{"formula": "PdCd6", "sg": "Cmcm", "case": "(001) surface", "xc": "r²SCAN", "surface energy σ [J/m^2]": 0.7}
{"formula": "S₂TeZn₃", "sg": "#9", "case": "(33-1) surface", "xc": "r²SCAN", "surface energy σ [J/m^2]": 0.4}
{"formula": "Ba2Zn3In5", "sg": "Ibam", "case": "(211) surface", "xc": "r²SCAN", "surface energy σ [J/m^2]": 0.7}
{"formula": "Co₄GeMn₃", "sg": "#139", "case": "(116) surface", "xc": "r²SCAN", "surface energy σ [J/m^2]": 2.2}
{"formula": "AcIr3Zn2", "sg": "P6/mmm", "case": "(21-31) surface", "xc": "r²SCAN", "surface energy σ [J/m^2]": 1.7}
{"formula": "AuCdKSe₂", "sg": "#67", "case": "(010) surface", "xc": "r²SCAN+rVV10", "surface energy σ [J/m^2]": 0.3}
{"formula": "InNaO₆Si₂", "sg": "#15", "case": "(22-1) surface", "xc": "r²SCAN", "surface energy σ [J/m^2]": 1.1}
{"formula": "CuNbSi", "sg": "#62", "case": "(112) surface", "xc": "r²SCAN", "surface energy σ [J/m^2]": 2.1}
{"formula": "BaO₃Zn₂", "sg": "#33", "case": "(120) surface", "xc": "r²SCAN", "surface energy σ [J/m^2]": 0.8}
{"formula": "Au₂Mg₃Tm", "sg": "#189", "case": "(11-22) surface", "xc": "r²SCAN", "surface energy σ [J/m^2]": 1.0}
{"formula": "O₆SiSrTe", "sg": "#149", "case": "(10-12) surface", "xc": "r²SCAN", "remark": "may be polar", "surface energy σ [J/m^2]": 1.1}
{"formula": "GaLa₃O₆", "sg": "#36", "case": "(110) surface", "xc": "r²SCAN", "surface energy σ [J/m^2]": 0.9}
{"formula": "GaIn₂Na", "sg": "#123", "case": "(102) surface", "xc": "PBEsol", "surface energy σ [J/m^2]": 0.4}
{"formula": "GaNb₅Sb₂", "sg": "#140", "case": "(110) surface", "xc": "r²SCAN", "surface energy σ [J/m^2]": 1.7}
{"formula": "MgHgTe2", "sg": "R3m", "case": "(01-15) surface", "xc": "r²SCAN", "remark": "may be polar", "surface energy σ [J/m^2]": 0.3}
{"formula": "Sc5Ge2", "sg": "C2/c", "case": "(11-3) surface", "xc": "r²SCAN", "surface energy σ [J/m^2]": 1.4}